| compound | symmetry | case | observed | method | remark | result |
|---|---|---|---|---|---|---|
| monoclinic Cr2S6Ti | C2/m, No. 12 | +1.5% strain along [010], no Poisson relaxation | - | HSE | - | net magnetic moment μ 0.5 Bohr magnetons per atom |
| hexagonal NbNi7 | P-6m2, No. 187 | - | - | RPA@r²SCAN | doubtful: it includes the strain energy of another functional's geometry | formation enthalpy -0.1 eV per atom |
| hexagonal InPtU | P-62m, No. 189 | ε_biax = +1.5% in the (10-10) plane | unstrained InPtU (Fe2P type, P-62m): saturation moment per atom 0.0833 μB (polycrystal, 4.2 K, spontaneous moment) | r²SCAN | - | net magnetic moment μ 0.8 Bohr magnetons per atom |
| LiHfIrGe | F-43m | - | - | HSE | - | calculated bandgap energy 2.0 eV |
| monoclinic MoReS6Ti | Cm, No. 8 | +3.6% strain along [100], no Poisson relaxation | - | r²SCAN+D3(BJ) | - | DOS within ~0.2 eV of EF 0.168 states/eV per atom; strain-induced change in total energy 3.978 meV atom⁻¹; σ (uniaxial, tension positive) 2.055 GPa |
| Pt3PdSe8 | C2/m | - | - | rev-vdW-DF2 | - | DOS within ~0.4 eV of EF 0.224 states/eV per atom; energy relative to the R-3m ordering 1.033 meV atom⁻¹ |
| LiH3N3C3S3Cl | R3m | - | - | r²SCAN | - | formation enthalpy -0.3 eV per atom |
| Pb2ZrTiO6 | P4/mmm | - | - | GGA-PBEsol | - | directional harmonic mean hole mass ⟨1/mh*⟩⁻¹ 0.432 mₑ |
| Sr2Mn2OSe2F2 | I4/mmm | no spin | - | GGA-PBEsol | - | calculated bandgap energy 0.0 eV |
| monoclinic AlLaSe2 | Cm, No. 8 | external pressure of 1.5 GPa | - | r²SCAN0 | - | median energy of optical transitions 5.263 eV |
| Hf3ZrRu4 | C2/m | - | - | r²SCAN | - | calculated bandgap energy 0.0 eV |
| rhombohedral Hg4Mg3Se7 | R3m, No. 160 | - | - | r²SCAN | - | volume 28 Å³ per atom |
| rhombohedral AsCuSSi | R3m, No. 160 | - | - | GGA-PBEsol | - | lowest optical phonon frequency at Γ (imaginary shown as negative) 71.17 cm⁻¹; energy at which optical absorption first reaches 10 per micrometre 1.626 eV; reflectance at 589 nm 36.00 %; refractive index n (λ = 589 nm) 3.878; extinction coefficient κ (λ = 589 nm) 0.667; refractive index n (λ = 193 nm) 1.788 |
| orthorhombic AlAu2GaSe4 | I222, No. 23 | - | - | BEEF-vdW | doubtful: it relaxed to a cell whose proportions differ from the given one's by over 8% | conduction-band effective mass 0.45 mₑ |
| monoclinic CuF5Zn | C2/m, No. 12 | constrained to the CuHgF5 lattice | - | PBEsol+DMFT | - | calculated bandgap energy 4.2 eV |
| triclinic CrWZr10 | P-1, No. 2 | ε_biax = -1.6% in the (001) plane | - | r²SCAN | - | (001) out-of-plane strain 1.628 % |